Calculated properties

[RPBE ΔSCF on r2SCAN+rVV10 geometries] clean (100)-oriented TiN surface, surface Ti atom (bonded to H and 5 N; 0.1 Å above the adsorbate-free surface's top heavy atom) beside the adsorbed product of the step MeOH → OMe* + H* (MeOH dissociates at a bond to H), surface coverage 0.86 nm⁻² (remark: its lab check passed, but had no case like this; the program warned about the relaxation's electronic state; the product may have lower forms): Ti 2p3/2 binding energy shift relative to the substrate peak = 0.21 eV
[ωB97M-V/C-PCM//B3LYP-D4] cleavage of the Al-O bond in Al(OH)2(H2O)-OSi(OH)3 (a model cluster for Al silicate) by aqueous H3PO4, extra explicit waters: 3, etchant: 1 M, path: new group binds to the metal first (remark: this method missed its lab check; includes the metal's uptake of water; the metal may hold too few waters; forms with a further bridge, which can be much lower, were left out): relative Gibbs energy of the pre-reactive complex (25 °C, separated reactants as zero) = -23.3 kJ mol⁻¹, Gibbs free energy of the first intermediate (bond intact, new non-water ligand on the metal) relative to the separated reactants at 25 °C = -3.8 kJ mol⁻¹, Gibbs free energy of TS3 (2 H transfers) relative to the separated reactants at 25 °C = -19.4 kJ mol⁻¹
[ωB97M-V//r2SCAN+rVV10] fluorinated α-Al2O3(0001), with 10.2 F per nm², reaction Al* + en(g) → Al(en)* (en = ethylenediamine) at a top Al atom (originally bonded to 3 F and 3 O), in a rebuilt form of the surface, 1.37 nm² cell (remark: not checked against measurements; a state may be metastable; the surface has many rebuilt forms, and lower ones may exist): energy of reaction for ligand uptake = -3.36 eV
[HSE06] monoclinic HfO2 [P21/c], F on O's site next to Nb on Hf's site, in its lowest form at each charge (remark: the supercell may bias an open shell's anisotropy; not checked against measurements): minimum principal component of the elastic dipole tensor, charge state +1, Fermi level at the valence band maximum (positive for expansion) = -5.7 eV, P2 (principal elastic dipole components ordered P1 ≤ P2 ≤ P3, positive = expansive), q = +1, EF = E_VBM = -0.6 eV, elastic dipole tensor, max. principal value (q = +1, EF at VBM, > 0 for expansion) = 1.5 eV
[r²SCAN] amorphous oxide with a metal composition of In:Ga:Zn = 1:2:1, O atom (bonded to 1 In, 2 Ga and 1 Zn; 3.65 Å from the defect) at an O vacancy (charge +2; the missing O was bonded to 1 In and 2 Zn; nearest metals Zn at 2.0 Å, In at 2.0 Å, Zn at 2.1 Å, Ga at 3.5 Å and In at 3.7 Å) (remark: not checked against measurements; a learned potential made the glass; includes a lasting rearrangement of the glass; without the cell's charged background, about 0.2 eV higher per unit of positive charge; with the core hole its sign may differ): O 1s binding energy shift in the initial-state approximation, relative to the O mean in the pristine film = 0.52 eV, O 1s BE shift (initial state only, same atom, defective minus pristine) = -0.07 eV
[r²SCAN] amorphous oxide of In and Ga in the atomic ratio 2:1, Ga atom (with a share of the trapped electrons; neighbours O at 1.90, 2.00 and 2.06 Å; H at 1.79 Å; nearest metal In at 2.75 Å; 1.5 Å from the defect) at an O vacancy holding one H (charge -1; as H on metal; the missing O was bonded to 2 In and 1 Ga; nearest metals Ga at 1.5 Å, In at 2.0 Å, In at 2.6 Å, In at 3.2 Å and Ga at 3.2 Å) (remark: a learned potential made the glass; it may ionize in a larger cell; metals trap two of the electrons, and in HSE06 such forms are almost never as stable as charge +1): sphere-projected s population difference for the same atom (defective minus defect-free) = 0.07
[r2SCAN+rVV10] a single Ir adatom on graphene under 1.5% of biaxial tension (remark: this method missed its lab check on barriers): adatom migration barrier for hopping in the most favourable direction = 0.072 eV
[ωB97M-V/SMD//B3LYP-D4 with 12 explicit outer waters] aqueous-phase deprotonation step [TeF(OH)3(H2O)] → [TeOF(OH)2]⁻ + H2O + H⁺ (remark: this method missed its lab check; the method's mean absolute error on like measurements is 1.6 log units; a species may have a lower form): pKa value at 25 °C = 3.5, standard Gibbs free energy of reaction at 25 °C = 20.0 kJ mol⁻¹
[RPBE] S diffusion along the coincidence interface of Ir(111) with N-terminated wurtzite AlN(000-1), 4:3 coincidence cell, rotation angle 30°, AlN strained by 1% and 1% (remark: the same calculation in r2SCAN missed its lab check; an idealized interface): segregation energy referenced to the solute's lowest-energy site in bulk Ir (negative values favor segregation) = -2.16 eV
[transition-state theory on HSE06-D3(BJ)//r2SCAN+rVV10] α-quartz SiO2(10-10) with 7.6 vicinal silanols per nm², etch step (*O)3SiF + HCl(g) → (*O)2SiClF + *OH (HCl breaking the Si-O back bond), 1.31 nm² cell (remark: r2SCAN+rVV10 missed its lab check on barriers): log10 of the elementary-step rate per free surface site in s⁻¹ from the gas at p = 1 Torr and T = 25 °C = -26.9, log10 of the elementary-step rate per free surface site in s⁻¹ from the gas at p = 1 Torr and T = 250 °C = -14.5, log10 of the elementary-step rate per free surface site in s⁻¹ from the gas at p = 1 Torr and T = 600 °C = -7.9, log10 of the rate constant in s⁻¹ for reaction from the adsorbed state at 25 °C = -24.8, log10 of the rate constant in s⁻¹ for reaction from the adsorbed state at 250 °C = -9.1, log10 of the rate constant in s⁻¹ for reaction from the adsorbed state at 600 °C = -0.8
[HSE06] GaN, Fe–Zn defect pair (Fe_Ga–Zn_Ga), M_tot = 4 μ_B at q = 0, M_tot = 5 μ_B at q = -1, metastable state at q = 0: mass-weighted structural difference ΔQ = (Σ mi ΔR_i²)^½ between charge states 0 and -1 = 1.13 amu^½ Å, largest single-atom relaxation between charge states 0 and -1 = 0.08 Å
[r2SCAN+rVV10] isolated slab with 6 metal-atom layers built from bulk P21/c Hf0.5Zr0.5O2 in the (001) orientation, Hf and Zr alternating by plane, 2×1 in-plane cell, bare surfaces, substitutional Sm on Hf (2) and O vacancies (1) per 53 Å² cell, dopants in the outermost cation layer at the face with the lower undoped vacuum level (remark: not checked against measurements): solution energy of Sm taking up bixbyite Sm2O3 and giving off monoclinic HfO2 = -0.408 eV per Sm, change with doping in E_vac(high) − E_vac(low), with high and low denoting the faces as ranked before doping = 1.45 eV
[r²SCAN] Si diffusion along the Σ17 (530)[001] symmetric tilt grain boundary in bcc W (remark: this method missed its lab check; may depend on the cell's width): change in diffusion activation energy from bulk to boundary (direction of lowest activation energy) = -3.06 eV, Qgb,min − Q_bulk + E_seg = -4.38 eV
[r2SCAN ΔSCF on r2SCAN+rVV10 geometries] bare Cu(111), C atom (bonded to 3 H and C; one of 3 alike) of intact adsorbed (3-aminopropyl)triethoxysilane, coverage 0.67 per nm² (remark: its lab check passed, but had no case like this): EB(C 1s) (EF = 0, calibrated to one experimental line) = 284.70 eV
[TASK] Si on Hf's site near the interface of Hf0.5Zr0.5O2/SiO2 on Si(001), 0.8 Å into the amorphous SiO2 from interface 2, the first interface of SiO2 with Hf0.5Zr0.5O2, at a site bonded to 5 O (remark: one site in one model; a metastable level in HSE06; the same calculation in HSE06 missed its lab check): trap energy ET − EV for the -1/-2 transition, referenced to the Si valence band = 0.95 eV
[r²SCAN] MgZn3Se4 [P-43m, cubic], Zn-site Co (Co_Zn), ordered phase of the alloy: N_unpaired (q = +1) = 4, N_unpaired (q = 0) = 3, N_unpaired (q = -1) = 2, local magnetic moment on the Co atom in charge state +1, within its PAW sphere = 2.62 Bohr magnetons, local magnetic moment on the Co atom in charge state 0, within its PAW sphere = 2.46 Bohr magnetons, local magnetic moment on the Co atom in charge state -1, within its PAW sphere = 1.86 Bohr magnetons
[ωB97M-V//ωB97X-D3(BJ)] the gas-phase ion-pair formation e⁻ + MgCp2(OH2) → MgCp2⁻ + H2O⁺ + e⁻ (remark: not checked against measurements): reaction threshold energy from thermochemistry at 0 K = 13.15 eV
[HISS] V_N–F complex near the Si(001)/Si3N4 interface, 0.3 angstroms inside the Si3N4 (amorphous) from interface 1 (remark: one site in one model; shallow levels aren't counted; the defect moves or rebonds away from this site; includes a wider rearrangement of the stack; its depth differs with its charge): q(EF = E_VBM), Si = 2 e, stable charge state with the Fermi level at the conduction band minimum of Si = 0.00 e
[HSE06] A-La2O3, La-site Ge (Ge_La), charge 0, spin 1/2, about C3v symmetry, nucleus: La with 7 O at 2.38 to 2.76 Å, 5.22 Å from the atom with the most spin, mean of 3 alike (remark: this charge is never the stable one): ∫(ρ↑ − ρ↓) dV over the atom's Voronoi cell = 0.000 electrons
[r²SCAN] RhSi [Pnma, orthorhombic], Br trapped at a vacancy of Si, Br adjacent to 6 Rh and 4 Si: Bader charge on Br = -0.26 e, V_Bader(Br) = 16.6 Å3
[r²SCAN] amorphous oxide with a metal composition of In:Ga:Zn = 2:3:1, Zn atom (bonded to 5 O; to 4 O without the defect; 2.42 Å from the defect) at interstitial H (charge -1; as a hydroxyl; nearest metals Zn at 2.3 Å, Zn at 2.4 Å, Ga at 2.5 Å, Ga at 2.6 Å and Zn at 2.7 Å) (remark: not checked against measurements; a learned potential made the glass; metals trap two of the electrons, and in HSE06 such forms are almost never as stable as charge +1; without the cell's charged background, about 0.2 eV higher per unit of positive charge; with the core hole its sign may differ): Zn 1s binding energy shift in the initial-state approximation, relative to the Zn mean in the pristine film = -0.29 eV, Zn 1s BE shift (initial state only, same atom, defective minus pristine) = -0.38 eV
[rev-vdW-DF2] SiF3 on Co/Si-terminated CoSi2(110) (remark: this method missed its lab check): formation energy relative to HF(g), SiH4(g) and H2(g) = -4.61 eV
[ωB97M-V/C-PCM//B3LYP-D4] aqueous-phase scission of the Si-O linkage by H3PO4 in the Si(CH3)(OH)2-OSiH3 cluster representing a low-κ SiCOH dielectric, 4 additional explicit H₂O, etchant at 1 mol L⁻¹, alternative pathway (associative) rather than the lowest found (remark: this method missed its lab check): ΔG‡(25 °C, largest rise from reactants or any earlier minimum) = 88.7 kJ mol⁻¹
[r²SCAN] diffusion of Ga along the Cu(111)–β-Si3N4(0001) coincidence boundary, 9:1 coincidence cell, rotation angle 0°, Si3N4 strained by -0.3% and -0.3% (remark: this method missed its lab check; an idealized interface): migration barrier of the Ga_Cu–V_Cu complex in the [-101] direction = 0.98 eV, migration barrier of the Ga_Cu–V_Cu complex in the [1-21] direction = 0.98 eV, Ga interstitial/interstitialcy migration energy, [-101] direction = 2.07 eV, Ga interstitial/interstitialcy migration energy, [1-21] direction = 2.07 eV